DFT results

According to rev-vdW-DF2, SiHI<sub>3</sub> on the Si/Ti-terminated C54 TiSi<sub>2</sub>(131) surface (a < b < c setting) (remark: an adsorbate has partly split; some starts fell apart, so it may be short-lived) has a nearest-neighbour I_ads–Ti_surf distance of 2.88 Å, a nearest-neighbour Si_ads–Ti_surf distance of 2.62 Å, a shortest Si_ads–Si_surf distance of 2.92 Å, a length of the longest I-Si bond within the adsorbed species of 2.99 Å and a d_Si–H of the adsorbed species of 1.50 Å.